| compound | symmetry | system | method | result |
|---|---|---|---|---|
| MnWO4 | I-4m2 | - | r²SCAN+U | V$_{zz}$ at the Mn nucleus 6.17 ×10²¹ V/m²; manganese electric field gradient (EFG) asymmetry parameter 0.00; absolute value of eQV_zz/h at the manganese nucleus 49.2 MHz; frequency of the uppermost Mn NQR line 14.8 MHz; V$_{zz}$ at the W nucleus -24.2 ×10²¹ V/m²; tungsten electric field gradient (EFG) asymmetry parameter 0.00 |
| tetragonal Sr$_2$CaBiN | P4/mmm, #123 | - | HSE06 | calculated bandgap 0.64 eV |
| monoclinic Pd$_2$Ag$_2$Ga$_7$ | C2/m, #12 | - | r2SCAN | calculated bandgap 0.00 eV |
| La5RuSi2 | Pbam | - | r2SCAN | density of states at the Fermi energy 0.84 per eV per atom |
| tetragonal V$_5$Al$_3$ | I4/mmm, #139 | - | r2SCAN | cell volume per atom 14.1 Å3/atom |
| orthorhombic U$_3$O$_6$S$_2$ | Amm2, #38 | - | HSE06 | calculated bandgap 1.45 eV |
| monoclinic C$_{12}$H$_{12}$Cl$_2$GaN | P2$_1$, #4 | - | r²SCAN+rVV10 shifted to the HSE06 gap | RI (long-wavelength limit) 1.80; electronic contribution to the dielectric constant 3.23; refractive index at a wavelength of 589 nm 1.85; long-wavelength Δn 0.097; optical birefringence at 589 nm 0.112; Abbe value 18 |
| tetragonal Sr$_2$ZnPtO$_6$ | I4/m, #87 | - | r2SCAN | calculated density 7.12 g cm⁻³ |
| orthorhombic Sc$_5$MgAg$_6$ | Immm, #71 | - | r2SCAN | density of states at the Fermi energy 0.69 per eV per atom |
| monoclinic Nb$_3$I$_7$Br | Cm, #8 | - | r²SCAN+rVV10 | ΔH$_f$ -0.70 eV per atom |
| orthorhombic BaRhSn$_2$ | Cmcm, #63 | - | r2SCAN | interband part of Im ε(ω) at a photon energy of 0.5 eV 42; interband part of Im ε(ω) at a photon energy of 0.75 eV 28; interband part of Im ε(ω) at a photon energy of 1 eV 24; interband part of Im ε(ω) at a photon energy of 1.25 eV 15; interband part of Im ε(ω) at a photon energy of 1.5 eV 13; interband part of Im ε(ω) at a photon energy of 2 eV 8.8 |
| orthorhombic RhIn$_3$ | Pnma, #62 | - | r2SCAN | ρ × λ (worst axis) 21.8 ×10⁻¹⁶ Ω m² |
| orthorhombic HfZr$_5$N$_3$ | Cmmm, #65 | - | r2SCAN | 400–700 nm absorption cross section per volume of a sphere in water in the small-particle limit 17 μm²/μm³; 700–1350 nm absorption cross section per volume of a sphere in water in the small-particle limit 7.7 μm²/μm³ |
| monoclinic Ca$_6$CuAu$_3$ | P2$_1$/m, #11 | - | r2SCAN | free-carrier plasma frequency 2.56 eV; v$_F$,rms 3.21 ×10⁵ m/s; ρ$_{0λ}$ product 26.2 ×10⁻¹⁶ Ω m²; minimum plasma frequency 2.34 eV; maximum plasma frequency 2.86 eV; product of resistivity and electron mean free path along the most favourable axis 20.7 ×10⁻¹⁶ Ω m² |
| YCr(PO4)2 | P-3m1 | - | r²SCAN+U | V$_{zz}$ at the Y nucleus -13.4 ×10²¹ V/m²; yttrium electric field gradient (EFG) asymmetry parameter 0.00; V$_{zz}$ at the Cr nucleus -1.17 ×10²¹ V/m²; chromium electric field gradient (EFG) asymmetry parameter 0.02; absolute value of eQV_zz/h at the chromium nucleus 4.24 MHz; frequency of the uppermost Cr NQR line 2.12 MHz |
| rhombohedral ZnHfF$_6$ | R$\bar{3}$, #148 | - | r2SCAN | elastic stiffness constant C$_{15}$ -0.4 GPa |
| orthorhombic YAsSe | Pnma, #62 | - | r2SCAN | spectral reflectance R(λ) at 450 nm 34 %; spectral reflectance R(λ) at 550 nm 43 %; spectral reflectance R(λ) at 633 nm 47 %; spectral reflectance R(λ) at 650 nm 47 % |
| tetragonal Sr$_4$GeSe$_5$ | I4, #79 | - | r²SCAN+rVV10 | calculated bandgap 2.65 eV |
| rhombohedral Sr$_3$Ca$_3$TiS$_8$ | R$\bar{3}$m, #166 | - | r²SCAN+rVV10 | average QTAIM atomic volume of Sr 18.6 Å³; average QTAIM atomic volume of Ca 13.5 Å³; average QTAIM atomic volume of Ti 9.3 Å³; average QTAIM atomic volume of S 33.6 Å³ |
| orthorhombic Y$_7$Zn$_2$Te$_2$ | Imm2, #44 | - | r2SCAN | μ$_{0M}$ 0.042 T; degree of spin polarisation at the Fermi energy 15 % |
| orthorhombic tantalum monoboride (TaB) | Cmcm, #63 | - | r2SCAN | absolute value of eQV_zz/h at the boron nucleus 0.358 MHz; frequency of the uppermost B NQR line 0.191 MHz |
| orthorhombic AgSb | Cmcm, #63 | - | r²SCAN+rVV10 | free-carrier plasma frequency 7.11 eV; v$_F$,rms 10.9 ×10⁵ m/s; ρ$_{0λ}$ product 11.0 ×10⁻¹⁶ Ω m²; minimum plasma frequency 5.36 eV; maximum plasma frequency 8.46 eV; product of resistivity and electron mean free path along the most favourable axis 8.86 ×10⁻¹⁶ Ω m² |
| trigonal K$_3$Li$_2$NbF$_9$ | P$\bar{3}$m1, #164 | - | HSE06 | calculated bandgap 2.30 eV |
| trigonal MgZnSnF$_6$ | P312, #149 | - | HSE06 | calculated smallest direct band-gap energy E$_g$,dir 5.27 eV; bandgap calculated with spin–orbit coupling (SOC) 4.93 eV; calculated direct band gap with SOC 5.23 eV |
| AuCu$_4$Nd | F$\bar{4}$3m, No. 216 | - | r2SCAN | Re(ε) at 633 nm 12; imaginary part of the dielectric function at 633 nm 14 |
| Ti2Se3S | P-3m1 | - | HSE06 | calculated bandgap 0.00 eV |
| trigonal Ti$_3$TeCl$_7$ | P3m1, #156 | - | r²SCAN+U+rVV10 | CBM effective mass 5.50 mₑ |
| cubic NbNiRhZn | F$\bar{4}$3m, #216 | - | r2SCAN | calculated smallest direct band-gap energy E$_g$,dir 0.36 eV |
| monoclinic Cu$_2$ZrTeSe$_2$ | C2/m, #12 | - | r2SCAN | bulk modulus B 42 GPa |
| orthorhombic Y$_3$GaO$_6$ | Cmc2$_1$, #36 | - | r²SCAN shifted to the HSE06 gap | refractive index along the a axis at 589 nm 1.92; b-axis refractive index at 589 nm 1.92; refractive index for 589 nm light polarised parallel to the c-axis 1.95 |
| triclinic C$_{14}$H$_{10}$BrNO$_2$ | P$\bar{1}$, #2 | - | r²SCAN + spin-orbit coupling | spin-orbit-induced spin splitting in the valence band 0.00 meV; k-linear spin-splitting coefficient of the valence band 0.00 eV Å; magnitude of the conduction-band spin splitting 0.00 meV; k-linear conduction-band spin-splitting coefficient 0.00 eV Å |
| orthorhombic ScHf$_3$Ru$_4$ | Pmmm, #47 | 99Ru Mössbauer spectroscopy | r2SCAN | mean isomer shift δ with respect to metallic ruthenium -0.10 mm/s |